Calculations on potassium lanthanum plutonium telluride (K4La3PuTe8) (R-3m, rhombohedral) with r2SCAN+rVV10 shifted to the HSE06 gap yield a theoretical blueshift of the absorption onset from the bandgap of 0.23 eV, a threshold energy for direct absorption of 10 per micrometer of 3.36 eV, an α at 589 nm (direct transitions only) of 0.61 per μm and a theoretical maximum power conversion efficiency of a 0.5 μm thick solar cell from direct absorption of 15.2 %.
Calculations on BiGaO2S (P4mm, tetragonal) with r2SCAN shifted to the HSE06 gap yield a theoretical blueshift of the absorption onset from the bandgap of 1.30 eV, a threshold energy for direct absorption of 10 per micrometer of 4.23 eV, an α at 589 nm (direct transitions only) of 0.00 per μm and a theoretical maximum power conversion efficiency of a 0.5 μm thick solar cell from direct absorption of 0.5 %.
Calculations on PaO(OH)Se (P21/m) with r2SCAN shifted to the HSE06 gap yield a theoretical blueshift of the absorption onset from the bandgap of 0.11 eV, a threshold energy for direct absorption of 10 per micrometer of 1.58 eV, an α at 589 nm (direct transitions only) of 22 per μm and a theoretical maximum power conversion efficiency of a 0.5 μm thick solar cell from direct absorption of 29.8 %.
With r2SCAN+rVV10 shifted to the HSE06 gap, we obtain for MnSb2S4 (C2/m, monoclinic) a theoretical blueshift of the absorption onset from the bandgap of 0.64 eV, a threshold energy for direct absorption of 10 per micrometer of 2.78 eV, an α at 589 nm (direct transitions only) of 0.39 per μm and a theoretical maximum power conversion efficiency of a 0.5 μm thick solar cell from direct absorption of 14.0 %.
With r2SCAN+rVV10 shifted to the HSE06 gap, we obtain for Rb3Bi2SbTe6 (C2/m, monoclinic) a theoretical blueshift of the absorption onset from the bandgap of 0.45 eV, a threshold energy for direct absorption of 10 per micrometer of 2.03 eV, an α at 589 nm (direct transitions only) of 13 per μm and a theoretical maximum power conversion efficiency of a 0.5 μm thick solar cell from direct absorption of 19.7 %.
With r2SCAN+U shifted to the HSE06 gap, we obtain for Cr2O(PO4) (C2/c) a theoretical blueshift of the absorption onset from the bandgap of 0.04 eV, a threshold energy for direct absorption of 10 per micrometer of 2.71 eV, an α at 589 nm (direct transitions only) of 0.00 per μm and a theoretical maximum power conversion efficiency of a 0.5 μm thick solar cell from direct absorption of 9.8 %.
Calculations on CuGaSnS4 (I-4) with r2SCAN shifted to the HSE06 gap yield a theoretical blueshift of the absorption onset from the bandgap of 0.03 eV, a threshold energy for direct absorption of 10 per micrometer of 2.69 eV, an α at 589 nm (direct transitions only) of 0.70 per μm and a theoretical maximum power conversion efficiency of a 0.5 μm thick solar cell from direct absorption of 19.7 %.
Calculations on actinium bismuth oxide (AcBiO4) (I4_1/a, tetragonal) with r2SCAN shifted to the HSE06 gap yield a theoretical blueshift of the absorption onset from the bandgap of 0.04 eV, a threshold energy for direct absorption of 10 per micrometer of 3.21 eV, an α at 589 nm (direct transitions only) of 0.00 per μm and a theoretical maximum power conversion efficiency of a 0.5 μm thick solar cell from direct absorption of 8.6 %.
Calculations on Rb2OsCl5F (I4mm) with r2SCAN+rVV10 shifted to the HSE06 gap yield a theoretical blueshift of the absorption onset from the bandgap of 1.16 eV, a threshold energy for direct absorption of 10 per micrometer of 3.04 eV, an α at 589 nm (direct transitions only) of 0.031 per μm and a theoretical maximum power conversion efficiency of a 0.5 μm thick solar cell from direct absorption of 3.1 %.
With r2SCAN+rVV10 shifted to the HSE06 gap, we obtain for copper indium selenide (Cu9In11Se20) (I-4, tetragonal) a theoretical blueshift of the absorption onset from the bandgap of 0.35 eV, a threshold energy for direct absorption of 10 per micrometer of 0.71 eV, an α at 589 nm (direct transitions only) of 21 per μm and a theoretical maximum power conversion efficiency of a 0.5 μm thick solar cell from direct absorption of 6.2 %.
With r2SCAN+rVV10 shifted to the HSE06 gap, we obtain for SiP (silicon phosphide) (C2/m, monoclinic) a theoretical blueshift of the absorption onset from the bandgap of 0.69 eV, a threshold energy for direct absorption of 10 per micrometer of 3.22 eV, an α at 589 nm (direct transitions only) of 0.45 per μm and a theoretical maximum power conversion efficiency of a 0.5 μm thick solar cell from direct absorption of 14.6 %.
Calculations on BaYAuTe3 (Pnma) with r2SCAN+rVV10 shifted to the HSE06 gap yield a theoretical blueshift of the absorption onset from the bandgap of 0.64 eV, a threshold energy for direct absorption of 10 per micrometer of 2.63 eV, an α at 589 nm (direct transitions only) of 4.1 per μm and a theoretical maximum power conversion efficiency of a 0.5 μm thick solar cell from direct absorption of 19.3 %.
With r2SCAN shifted to the HSE06 gap, we obtain for CeHPo (P-6m2, hexagonal) a theoretical blueshift of the absorption onset from the bandgap of 0.19 eV, a threshold energy for direct absorption of 10 per micrometer of 2.53 eV, an α at 589 nm (direct transitions only) of 0.00 per μm and a theoretical maximum power conversion efficiency of a 0.5 μm thick solar cell from direct absorption of 12.4 %.
Calculations on Ta2Ir2SnGe (Pm) with r2SCAN shifted to the HSE06 gap yield a theoretical blueshift of the absorption onset from the bandgap of 0.74 eV, a threshold energy for direct absorption of 10 per micrometer of 2.58 eV, an α at 589 nm (direct transitions only) of 0.22 per μm and a theoretical maximum power conversion efficiency of a 0.5 μm thick solar cell from direct absorption of 11.8 %.
Calculations on gold rhodium sulfide (AuRhS2) (R-3m, rhombohedral) with r2SCAN shifted to the HSE06 gap yield a theoretical blueshift of the absorption onset from the bandgap of 0.73 eV, a threshold energy for direct absorption of 10 per micrometer of 2.42 eV, an α at 589 nm (direct transitions only) of 0.00 per μm and a theoretical maximum power conversion efficiency of a 0.5 μm thick solar cell from direct absorption of 9.8 %.
With r2SCAN+rVV10 shifted to the HSE06 gap, we obtain for RbKSr2Bi2 intermetallic (P4mm, tetragonal) a theoretical blueshift of the absorption onset from the bandgap of 0.35 eV, a threshold energy for direct absorption of 10 per micrometer of 2.11 eV, an α at 589 nm (direct transitions only) of 9.8 per μm and a theoretical maximum power conversion efficiency of a 0.5 μm thick solar cell from direct absorption of 22.4 %.
With r2SCAN shifted to the HSE06 gap, we obtain for AgBiOS (Pcca, orthorhombic) a theoretical blueshift of the absorption onset from the bandgap of 0.58 eV, a threshold energy for direct absorption of 10 per micrometer of 2.95 eV, an α at 589 nm (direct transitions only) of 0.00 per μm and a theoretical maximum power conversion efficiency of a 0.5 μm thick solar cell from direct absorption of 8.3 %.
With r2SCAN+rVV10 shifted to the HSE06 gap, we obtain for thallium samarium selenide (TlSmSe2) (R-3m, rhombohedral) (remark: 4f levels left out) a theoretical blueshift of the absorption onset from the bandgap of 0.95 eV, a threshold energy for direct absorption of 10 per micrometer of 3.38 eV, an α at 589 nm (direct transitions only) of 0.00 per μm and a theoretical maximum power conversion efficiency of a 0.5 μm thick solar cell from direct absorption of 6.0 %.
With r2SCAN+rVV10 shifted to the HSE06 gap, we obtain for Cs2Li2HfPo4 (C222, orthorhombic) a theoretical blueshift of the absorption onset from the bandgap of 0.56 eV, a threshold energy for direct absorption of 10 per micrometer of 2.95 eV, an α at 589 nm (direct transitions only) of 0.00 per μm and a theoretical maximum power conversion efficiency of a 0.5 μm thick solar cell from direct absorption of 9.4 %.
Calculations on Cs2LiInP2 (Ibam) with r2SCAN+rVV10 shifted to the HSE06 gap yield a theoretical blueshift of the absorption onset from the bandgap of 0.30 eV, a threshold energy for direct absorption of 10 per micrometer of 2.88 eV, an α at 589 nm (direct transitions only) of 0.55 per μm and a theoretical maximum power conversion efficiency of a 0.5 μm thick solar cell from direct absorption of 16.0 %.
With r2SCAN+rVV10 shifted to the HSE06 gap, we obtain for CsRbMoSeS2 (C2/m, monoclinic) a theoretical blueshift of the absorption onset from the bandgap of 0.04 eV, a threshold energy for direct absorption of 10 per micrometer of 1.43 eV, an α at 589 nm (direct transitions only) of 2.5 per μm and a theoretical maximum power conversion efficiency of a 0.5 μm thick solar cell from direct absorption of 28.8 %.
With r2SCAN shifted to the HSE06 gap, we obtain for calcium iridium vanadium oxide (CaIrVO6) (C2/c, monoclinic) a theoretical blueshift of the absorption onset from the bandgap of 0.13 eV, a threshold energy for direct absorption of 10 per micrometer of 2.14 eV, an α at 589 nm (direct transitions only) of 4.7 per μm and a theoretical maximum power conversion efficiency of a 0.5 μm thick solar cell from direct absorption of 20.0 %.
Calculations on LaAgMgTe3 (P21/m) with r2SCAN+rVV10 shifted to the HSE06 gap yield a theoretical blueshift of the absorption onset from the bandgap of 0.19 eV, a threshold energy for direct absorption of 10 per micrometer of 2.37 eV, an α at 589 nm (direct transitions only) of 4.1 per μm and a theoretical maximum power conversion efficiency of a 0.5 μm thick solar cell from direct absorption of 22.5 %.
With r2SCAN+rVV10 shifted to the HSE06 gap, we obtain for strontium yttrium uranium phosphide (Sr3Y2UP6) (C2/m, monoclinic) a theoretical blueshift of the absorption onset from the bandgap of 0.06 eV, a threshold energy for direct absorption of 10 per micrometer of 1.80 eV, an α at 589 nm (direct transitions only) of 31 per μm and a theoretical maximum power conversion efficiency of a 0.5 μm thick solar cell from direct absorption of 30.5 %.
Calculations on YScNi2Sb2 (Pm) with r2SCAN shifted to the HSE06 gap yield a theoretical blueshift of the absorption onset from the bandgap of 0.90 eV, a threshold energy for direct absorption of 10 per micrometer of 1.36 eV, an α at 589 nm (direct transitions only) of 46 per μm and a theoretical maximum power conversion efficiency of a 0.5 μm thick solar cell from direct absorption of 4.7 %.
With r2SCAN+rVV10 shifted to the HSE06 gap, we obtain for BaAg2GeTeS3 (P1, triclinic) a theoretical blueshift of the absorption onset from the bandgap of 1.03 eV, a threshold energy for direct absorption of 10 per micrometer of 2.95 eV, an α at 589 nm (direct transitions only) of 0.51 per μm and a theoretical maximum power conversion efficiency of a 0.5 μm thick solar cell from direct absorption of 13.2 %.
With r2SCAN shifted to the HSE06 gap, we obtain for BaCu3GaS4 (P3221) a theoretical blueshift of the absorption onset from the bandgap of 0.05 eV, a threshold energy for direct absorption of 10 per micrometer of 3.20 eV, an α at 589 nm (direct transitions only) of 0.00 per μm and a theoretical maximum power conversion efficiency of a 0.5 μm thick solar cell from direct absorption of 13.7 %.
Calculations on Cs2IrBr2F4 (I4/mmm) with r2SCAN+rVV10 shifted to the HSE06 gap yield a theoretical blueshift of the absorption onset from the bandgap of 2.79 eV, a threshold energy for direct absorption of 10 per micrometer of 4.71 eV, an α at 589 nm (direct transitions only) of 0.23 per μm and a theoretical maximum power conversion efficiency of a 0.5 μm thick solar cell from direct absorption of 2.8 %.
With r2SCAN shifted to the HSE06 gap, we obtain for Ag2Sc2TiS6 (P-31m) a theoretical blueshift of the absorption onset from the bandgap of 0.42 eV, a threshold energy for direct absorption of 10 per micrometer of 1.85 eV, an α at 589 nm (direct transitions only) of 28 per μm and a theoretical maximum power conversion efficiency of a 0.5 μm thick solar cell from direct absorption of 20.0 %.
Calculations on rubidium molybdenum selenide (Rb2MoSe4) (Pnma, orthorhombic) with r2SCAN+rVV10 shifted to the HSE06 gap yield a theoretical blueshift of the absorption onset from the bandgap of 0.21 eV, a threshold energy for direct absorption of 10 per micrometer of 2.03 eV, an α at 589 nm (direct transitions only) of 16 per μm and a theoretical maximum power conversion efficiency of a 0.5 μm thick solar cell from direct absorption of 24.6 %.
With r2SCAN shifted to the HSE06 gap+SOC, we obtain for La2PoO2 (I4/mmm) a theoretical blueshift of the absorption onset from the bandgap of 0.17 eV, a threshold energy for direct absorption of 10 per micrometer of 2.53 eV, an α at 589 nm (direct transitions only) of 4.1 per μm and a theoretical maximum power conversion efficiency of a 0.5 μm thick solar cell from direct absorption of 21.4 %.
Calculations on calcium hafnium oxide (Ca4Hf4O11) (Pm, monoclinic) with r2SCAN shifted to the HSE06 gap yield a theoretical blueshift of the absorption onset from the bandgap of 0.03 eV, a threshold energy for direct absorption of 10 per micrometer of 2.38 eV, an α at 589 nm (direct transitions only) of 5.7 per μm and a theoretical maximum power conversion efficiency of a 0.5 μm thick solar cell from direct absorption of 29.6 %.